First-principles data

When MnGeBr4 (C2/m) (on the lattice of MnGeCl4) is calculated with r2SCANh, the magnetic moment is 0.83 Bohr magnetons per atom.

When WRhCoCu (F-43m) is calculated with DFT-LDA, the magnetic moment is 0.00 Bohr magnetons per atom.

We ran HISS on RuFeCoGa (F-43m) and found that its magnetic moment is 1.25 Bohr magnetons per atom.

We ran HSE on Fe2Pd2Ni5 (C2/m) (+3% biaxial strain in the (010) plane, other dimensions held) and found that its magnetic moment is 1.29 Bohr magnetons per atom.

We ran r²SCAN on Fe2CoPdNi4 (P4/mmm) (keeping the Fe2PtPdNi4 lattice) and found that its magnetic moment is 1.42 Bohr magnetons per atom.

When Sc4Mn4PbSi3 (I4mm) (FM state) is calculated with GGA-PBEsol, the magnetic moment is 0.71 Bohr magnetons per atom.

When TlVS2O8 (C2/m) is calculated with mBEEF, the magnetic moment is 0.17 Bohr magnetons per atom.

We ran LDA+U on La2NiPtO6 (C2/m) (++− spin pattern) and found that its magnetic moment is 0.07 Bohr magnetons per atom.

When Ru3Co5 (Pmm2) is calculated with GGA-PBEsol, the magnetic moment is 0.59 Bohr magnetons per atom.

We ran r²SCAN on Pd3Co3Pt2Ni2 (P4mm) and found that its magnetic moment is 0.95 Bohr magnetons per atom.

We ran TPSS on VRh2Ga (I4/mmm) and found that its magnetic moment is 0.11 Bohr magnetons per atom.

When perovskite ScVO3 (+0.5% uniaxial strain parallel to [010]) is calculated with GGA-PBEsol, the magnetic moment is 0.40 Bohr magnetons per atom.

We ran r²SCAN on Ag2Cr2SnS6 (C2/m) (C2/m order with 33% unlike pairs) and found that its magnetic moment is 0.54 Bohr magnetons per atom.

When Ca4AgTiN2 (Amm2) is calculated with r²SCAN, the magnetic moment is 0.39 Bohr magnetons per atom.

We ran rVV10 on C10H24N2NiO6 (C2) (under 4 GPa) and found that its magnetic moment is 0.05 Bohr magnetons per atom.

When Mg2In3MnS8 (R-3m) (under 0.5 GPa) is calculated with HLE17, the magnetic moment is 0.29 Bohr magnetons per atom.